r²SCAN gives IrCoAl2 [P4/mmm] (remark: doubtful) an electronic density of states near the Fermi level (within about 0.4 eV) of 0.218 states/eV per atom, a spin polarisation of the electronic states near the Fermi level of 27.62 % and a largest local magnetic moment (spin contribution) of 0.876 μ_B.
optB86b-vdW predicts that HfB12 [Fm-3m] has an electronic density of states near the Fermi level (within about 0.4 eV) of 0.099 states/eV per atom.
r2SCAN+rVV10 gives TiNi7 [Fm-3m] an electronic density of states near the Fermi level (within about 0.4 eV) of 0.950 states/eV per atom, a spin polarisation of the electronic states near the Fermi level of -64.53 % and a largest local magnetic moment (spin contribution) of 0.978 μ_B.
r2SCAN-L predicts that a neutral vacancy on the Zr sublattice in ZrTa4C5 [I4/mmm] (50-atom cell) has an electronic density of states near the Fermi level (within about 0.4 eV) of 0.285 states/eV per atom.
r²SCAN predicts that Ca9In4N [P-1] has an electronic density of states near the Fermi level (within about 0.4 eV) of 0.633 states/eV per atom.
r²SCAN predicts that a neutral Sn antisite on the Mn site in CuMnSnSe4 [Imma] (28-atom cell) has an electronic density of states near the Fermi level (within about 0.4 eV) of 0.277 states/eV per atom, a spin polarisation of the electronic states near the Fermi level of 17.60 %, a M_tot per cell of 9.484 μ_B and a largest local magnetic moment (spin contribution) of 4.073 μ_B.
HSE06 gives Mg2Pt6B [Fm-3m] an electronic density of states near the Fermi level (within about 0.4 eV) of 0.375 states/eV per atom.
r²SCAN predicts that Sr6AgIn [C2/m] has an electronic density of states near the Fermi level (within about 0.4 eV) of 0.922 states/eV per atom.
PBEsol predicts that substitutional Pt on the Al site in CsCl-type FeAl (1 in 16) has an electronic density of states near the Fermi level (within about 0.4 eV) of 1.183 states/eV per atom, a spin polarisation of the electronic states near the Fermi level of -47.93 % and a largest local magnetic moment (spin contribution) of 0.831 μ_B.
r2SCAN+SOC predicts that a neutral vacancy on the Au sublattice in AuCu2SiS4 [I-42m] (32-atom cell) (remark: doubtful: the average over energy may be far from the value at the Fermi level itself, and can even change the other way) has an electronic density of states near the Fermi level (within about 0.4 eV) of 0.571 states/eV per atom.
r2SCAN+SOC gives Rb2TcCl6 [Fm-3m] an electronic density of states near the Fermi level (within about 0.4 eV) of 0.844 states/eV per atom.
MS0 gives a neutral vacancy on the Nb sublattice in TiNbAl2 [P4/mmm] (32-atom cell) an electronic density of states near the Fermi level (within about 0.4 eV) of 0.594 states/eV per atom.
rMS-RPBEl gives La3RhPt2Sn3 [P31m] an electronic density of states near the Fermi level (within about 0.4 eV) of 0.419 states/eV per atom.
r2SCAN+rVV10 predicts that substitutional Mn on the Ti site (6-fold site) in Ti3AlN2 MAX phase (1 in 24) has an electronic density of states near the Fermi level (within about 0.4 eV) of 0.441 states/eV per atom, a spin polarisation of the electronic states near the Fermi level of 1.00 %, a M_tot per cell of 2.976 μ_B and a largest local magnetic moment (spin contribution) of 3.697 μ_B.
r²SCAN predicts that a neutral Al-on-Cu antisite (11-fold site) in TiCu3Al2 [P63/mmc] (48-atom cell) has an electronic density of states near the Fermi level (within about 0.4 eV) of 0.432 states/eV per atom.
r2SCAN+rVV10 predicts that TlCoF6 [R-3] (remark: doubtful: the run may have ended in a false, metastable or unconverged electronic or spin state) has an electronic density of states near the Fermi level (within about 0.4 eV) of 0.335 states/eV per atom, a spin polarisation of the electronic states near the Fermi level of -99.87 % and a largest local magnetic moment (spin contribution) of 3.190 μ_B.
LDA (VWN) predicts that Ti2WMoS8 [Pmm2] has an electronic density of states near the Fermi level (within about 0.4 eV) of 0.570 states/eV per atom.
HSE03 gives substitutional Co on the Rh site in V6RhPt [Pm-3] (1 in 4) an electronic density of states near the Fermi level (within about 0.4 eV) of 0.815 states/eV per atom.
LDA predicts that a neutral Te antisite on the P site in La4GePTe2 [P2/m] (32-atom cell) has an electronic density of states near the Fermi level (within about 0.4 eV) of 0.337 states/eV per atom.
r²SCAN gives a neutral vacancy on the N sublattice in Ti6Ga2N [P4/mmm] (36-atom cell) an electronic density of states near the Fermi level (within about 0.4 eV) of 1.014 states/eV per atom.
HSEsol predicts that a neutral Ca vacancy in CaFe2SiP [I4mm] (25-atom cell) (remark: doubtful: the cells may be in different spin or electronic states, so their differences needn't come from the stated change) has an electronic density of states near the Fermi level (within about 0.4 eV) of 0.237 states/eV per atom and a M_tot per cell of 24.91 μ_B.
PBEsol predicts that Br substituting for S in Np4SO3 [Pm-3m] (1 in 4) (remark: doubtful) has an electronic density of states near the Fermi level (within about 0.4 eV) of 2.089 states/eV per atom and a spin polarisation of the electronic states near the Fermi level of 75.07 %.
HSE06 predicts that a neutral vacancy on the La sublattice in LaPt2ZnSi [P4/nmm] (30-atom cell) has an electronic density of states near the Fermi level (within about 0.4 eV) of 0.497 states/eV per atom.
PBEsol gives Ni substituting for Co (next to 9 Co and 3 Rh) in RhCo2Ag [P3m1] (1 in 18) an electronic density of states near the Fermi level (within about 0.4 eV) of 0.945 states/eV per atom, a spin polarisation of the electronic states near the Fermi level of -29.10 %, a M_tot per cell of 34.6 μ_B and a largest local magnetic moment (spin contribution) of 1.839 μ_B.
HSE12 predicts that a neutral vacancy on the As sublattice in CaRhAsF [P4/nmm] (32-atom cell) has an electronic density of states near the Fermi level (within about 0.4 eV) of 0.191 states/eV per atom.
rev-vdW-DF2 predicts that W4Ge3Si5 [Amm2] has an electronic density of states near the Fermi level (within about 0.4 eV) of 0.186 states/eV per atom.
r²SCAN predicts that substitutional Al on the Ni site in PdNiZn5 [P4/mmm] (1 in 4) has an electronic density of states near the Fermi level (within about 0.4 eV) of 0.311 states/eV per atom.
PBEsol predicts that ScVSb [Pnma] has an electronic density of states near the Fermi level (within about 0.4 eV) of 0.692 states/eV per atom.
r²SCAN predicts that a neutral vacancy on the Ni sublattice in Ca2MgNi2 [P4/mbm] (30-atom cell) has an electronic density of states near the Fermi level (within about 0.4 eV) of 0.620 states/eV per atom.
PBEsol gives Sc4CS3 [Cmmm] an electronic density of states near the Fermi level (within about 0.4 eV) of 0.317 states/eV per atom.
r2SCAN+D3(BJ) gives Hf2ZrNbS8 [P-3m1] an electronic density of states near the Fermi level (within about 0.4 eV) of 0.218 states/eV per atom.
PBEsol predicts that substitutional O on the N site (site 1 of 2) in Mn4ZnN3 [P63/mmc] (16.7% O) has an electronic density of states near the Fermi level (within about 0.4 eV) of 0.580 states/eV per atom, a spin polarisation of the electronic states near the Fermi level of -22.14 %, a M_tot per cell of 17.89 μ_B and a largest local magnetic moment (spin contribution) of 2.576 μ_B.